Calculated properties

Crystal & Space group & System & Functional & Result \\
\hline
tetragonal AlCu₂Se₄Tl & I4̄ & - & HSE06 hybrid DFT & atomic volume 23.8 Å³ per atom \\
tetragonal Pt₄Ti₃ & I4/mmm & -1.6% uniaxial strain along [100] & HSEsol & atomic volume 15.4 Å³ per atom \\
orthorhombic Ge₅Si₃ & Amm2 & - & DFT (PBEsol) & formation energy from the elements 0.01 eV per atom \\
tetragonal Ni₂Sc₃Zn & P4/mmm & -1.2% biaxial strain in the (100) plane & r²SCAN-L & atomic volume 16.4 Å³ per atom \\
t-HfO₂ & - & +2.4% biaxial strain in the (100) plane, other dimensions held & PET-MAD-S 1.6+D3(BJ) (machine-learned potential) & ΔE vs. the undeformed cell 16.48 meV per atom; half-trace of the in-plane stress tensor (compression negative) 9.136 GPa \\
Cd4BeSe2Te3 & Imm2 & - & r²SCAN+rVV10 & calculated lowest direct bandgap 1.121 eV \\
W2SiGe & P2/m & - & DFT (PBEsol) & avg. NN distance at the W site (12 neighbors) 2.811 Å \\
HfTi4Se10 & P-3m1 & - & r2SCAN meta-GGA & N(E) within ~0.4 eV of EF 0.273 states/eV per atom \\